Calculated properties

With r2SCAN, we obtain for ordered Hg₀.₅Zn₀.₅Te (R3m) (remark: without LO-TO splitting) a highest zone-center phonon frequency of 182 cm-1.
Calculations on AsB₄PSb₂ (Amm2) (ε_biax = +0.75% in the (010) plane) with PET-MAD-S 1.6+D3(BJ) (machine-learned potential) yield a volume of 15.2 Å³/atom.
With GFN1-xTB (tight binding), we obtain for ordered In₀.₂Al₀.₈P (R3m) a lowest optical phonon at the zone centre (negative if imaginary) of 43.06 cm⁻¹.
Calculations on I₆MnNa₂Sn (R3) with HSE06 yield a net magnetic moment of 0.50 μB/atom.